Q: What does r2SCAN+rVV10 give for the etch step (*Si)SiF3 + HF(g) + H2O(g) → *SiH + H2O(g) + SiF4(g) (HF breaking the last Si-Si back bond, with H2O as the proton's relay; once the site has reacted with 2 HF) on dimer-reconstructed Si(100)-(2×1) surface with each dimer atom capped by one H (A = 1.18 nm² per surface cell)?
A: The zero-point correction to the activation barrier (from the adsorbed state) is 0.02 eV, the zero-point correction to the transition-state energy (relative to the separated reactants) is 0.18 eV, the zero-point correction to the co-adsorption energy of both molecules before reaction is 0.16 eV and the zero-point correction to the reaction energy (from the separated reactants to the separated products) is 0.02 eV.

Q: What does r2SCAN+rVV10 give for the etch step (*O)3Si(OH) + HF(g) + H2O(g) → (*O)3SiF + H2O(g) + H2O(g) (HF replacing OH, with H2O as the proton's relay) on amorphous SiO₂ surface bearing 1.4 free OH groups per square nanometer (initial coordination shell of the reacting Si: 4 O at 1.62, 1.64, 1.64 and 1.66 Å, scissile bond 1.62 Å, supercell area 1.45 nm²) (remark: a lower adsorbed state, with the proton already passed, may exist; one patch of a glass that a learned potential made; one site of one small amorphous model; other bonds change too; the surface is metastable, as it has a lower form)?
A: The zero-point correction to the activation barrier (from the adsorbed state) is -0.02 eV.

Q: What does r2SCAN+rVV10 give for the reaction Si2H5* + H* → SiH2* + SiH4(g) (elimination from an adsorbed fragment; the group's SiH3 leaves with the other site's H, and its Si atom bonds to that site) at two bonded surface atoms (Ge-Si2H5 and Ge-H) on otherwise H-covered Si(110) (1.25 nm² cell)?
A: The zero-point correction to the activation barrier is -0.08 eV and the zero-point correction to the reaction energy (to the separated products) is -0.04 eV.